Simulation summary

formula & symmetry & theory & result \\
\hline
SrZnI$_{4}$ & Pnma & r2SCAN+rVV10 & density 4.33 g/cm³; energy above competing phases 49 meV/atom; cohesive energy 2.81 eV/atom \\
Ni2W(CN)8 & I4/mcm & DFT-r2SCAN & density 2.27 g/cm³; energy above competing phases 420 meV/atom; cohesive energy 5.79 eV/atom \\
F6NOSb & I2_13 & r2SCAN+rVV10 & density 3.66 g/cm³; energy above competing phases -67 meV/atom; cohesive energy 3.68 eV/atom \\
MgAl2Te4 & I-4 & r2SCAN+rVV10 & density 4.33 g/cm³; energy above competing phases -19 meV/atom; cohesive energy 3.45 eV/atom \\
LiCaAsO$_{4}$ & P31c & DFT-r2SCAN & density 3.49 g/cm³; energy above competing phases 5 meV/atom; cohesive energy 4.89 eV/atom \\
TbInF$_{4}$ & Pmc2$_{1}$ & DFT-r2SCAN & density 5.99 g/cm³ \\
Ba3SrSc2Ta2O12 & P21/m & DFT-r2SCAN & density 6.89 g/cm³; energy above competing phases 5 meV/atom; cohesive energy 6.79 eV/atom \\
Cd$_{7}$Si$_{3}$Se$_{13}$ & R3 & r2SCAN+rVV10 & density 4.93 g/cm³; cohesive energy 3.08 eV/atom \\
ZnSc$_{8}$Hf$_{3}$Ti$_{4}$N$_{16}$ & R3m & DFT-r2SCAN & density 6.59 g/cm³; energy above competing phases 47 meV/atom; cohesive energy 6.59 eV/atom; states at Fermi level 0.22 per eV per atom \\
CaYPS & R3m & r2SCAN+rVV10 & density 3.45 g/cm³; cohesive energy 5.39 eV/atom \\
Mg30CoTiO32 & P4/mmm & r2SCAN+U & density 3.74 g/cm³; energy above competing phases 40 meV/atom \\
AlCrF$_{6}$ & R$\bar{3}$ & r2SCAN+U & density 3.58 g/cm³; energy above competing phases 6 meV/atom \\
Ba$_{10}$Ru$_{6}$O$_{31}$ & P31m & DFT-r2SCAN & density 5.11 g/cm³; energy above competing phases 25 meV/atom; cohesive energy 5.04 eV/atom \\
HfTeS & P2/m & r2SCAN+rVV10 & density 6.95 g/cm³; energy above competing phases 10 meV/atom; cohesive energy 5.48 eV/atom; states at Fermi level 0.05 per eV per atom \\
SrMg(TeO3)2 & Pnma & DFT-r2SCAN & density 5.19 g/cm³; cohesive energy 4.51 eV/atom \\
SrPt$_{2}$Ge$_{2}$ & I4/mmm & DFT-r2SCAN & density 10.30 g/cm³; energy above competing phases 68 meV/atom; cohesive energy 4.97 eV/atom; states at Fermi level 0.49 per eV per atom \\
MgRu$_{2}$Ir$_{3}$ & Pmn2$_{1}$ & DFT-r2SCAN & density 15.72 g/cm³; energy above competing phases 42 meV/atom; cohesive energy 6.10 eV/atom; states at Fermi level 0.74 per eV per atom \\
Ba$_{6}$Ru$_{2}$NH$_{12}$F & P4/mnc & DFT-r2SCAN & density 5.42 g/cm³; energy above competing phases 30 meV/atom; cohesive energy 3.54 eV/atom \\
Al2Ti3O9 & C2/c & DFT-r2SCAN & density 4.15 g/cm³; energy above competing phases 50 meV/atom; cohesive energy 6.61 eV/atom \\
MgNiP$_{2}$O$_{7}$ & P2$_{1}$ & r2SCAN+U & density 3.24 g/cm³; energy above competing phases 43 meV/atom \\
CdZn$_{2}$TeIBr$_{3}$ & C222$_{1}$ & DFT-r2SCAN & density 4.54 g/cm³; energy above competing phases 38 meV/atom; cohesive energy 2.27 eV/atom \\
Cu$_{2}$Nb$_{4}$O$_{11}$ & Cc & r2SCAN+U & density 5.31 g/cm³ \\
GaGe$_{2}$Si$_{4}$As & R3m & DFT-r2SCAN & density 3.91 g/cm³ \\
Sb4Te5 & P-3m1 & vdW-DF-cx & density 6.67 g/cm³; energy above competing phases 65 meV/atom; states at Fermi level 0.55 per eV per atom \\